Q: What does DFT-PBEsol give for rhombohedral ordered Sn0.25Si0.75 (space group R-3m) (-1.5% biaxial strain in the (0001) plane)?
A: The strain-induced change in total energy is 5.231 meV atom⁻¹ and the avg. in-plane stress (+ = tension) is -2.430 GPa.

Q: What does DFT-PBEsol give for tetragonal Ba2HfS4 (space group I4/mmm) (-2.25% biaxial strain in the (001) plane)?
A: The strain-induced change in total energy is 13.15 meV atom⁻¹ and the avg. in-plane stress (+ = tension) is -3.716 GPa.

Q: What does PET-MAD-S 1.6 (machine-learned potential) give for scheelite LuNbO4 (space group I41/a) (+0.5% biaxial strain in the (001) plane)?
A: The strain-induced change in total energy is 0.634 meV atom⁻¹ and the avg. in-plane stress (+ = tension) is 1.698 GPa.

Task: estimate the mBEEF result for orthorhombic B5N3PAs (space group Imm2) (+4.5% biaxial strain in the (100) plane, other dimensions held).
Answer: strain-induced change in total energy 61.46 meV atom⁻¹ and avg. in-plane stress (+ = tension) 24.51 GPa

Task: estimate the DFT-PBEsol result for monoclinic CsKBe2Br6 (space group Cm) (-0.75% biaxial strain in the (100) plane).
Answer: strain-induced change in total energy 0.411 meV atom⁻¹ and avg. in-plane stress (+ = tension) -0.286 GPa

Q: What does PET-MAD-S 1.6+D3(BJ) (machine-learned potential) give for rhombohedral Na4RaP2 (space group R-3m) (-3% uniaxial strain along [1-100])?
A: The strain-induced change in total energy is 4.823 meV atom⁻¹ and the σ (uniaxial, tension positive) is -2.076 GPa.

Q: What does optB88-vdW give for chalcopyrite CuGaSe2 (space group I-42d) (+1% biaxial strain in the (100) plane)?
A: The strain-induced change in total energy is 0.936 meV atom⁻¹ and the avg. in-plane stress (+ = tension) is 0.633 GPa.

Task: estimate the EAM (force field) result for 2H-Ag (+1% biaxial strain in the (11-20) plane).
Answer: strain-induced change in total energy 1.570 meV atom⁻¹ and avg. in-plane stress (+ = tension) 1.499 GPa